Simulation summary

clean Pt(111), reaction C2H3O2* + H2O → AcOH + OH* at a full inhibitor layer of acetic acid (bound by AcOH → C2H3O2* + ½ H2; 7.2 per nm²), 1.67 nm² cell, gas at 10 Pa | transition-state theory on optB88-vdW//r2SCAN+rVV10 (remark: r2SCAN+rVV10 missed its lab check on layers' densities and losses; a higher saddle may lie on the way; includes a rearrangement of the surface) | log10 of the net rate per site in s⁻¹, ignoring competing reactions (150 °C): -3.4 | log10 of the net rate per site in s⁻¹, ignoring competing reactions (250 °C): -1.7 | log10 of the net rate per site in s⁻¹, ignoring competing reactions (350 °C): -1.0 | log10 of the net rate per site in s⁻¹, ignoring competing reactions (450 °C): -0.7
clean Co(0001), reaction C6H17N2Si* → CH2* + C5H15N2Si* at a full inhibitor layer of bis(dimethylamino)dimethylsilane (bound by SiMe2(NMe2)2 → SiC6H17N2* + ½ H2; 0.7 per nm²), 1.47 nm² cell | RPBE//r2SCAN+rVV10 (remark: r2SCAN+rVV10 missed its lab check on layers' densities and losses) | activation barrier: 0.27 eV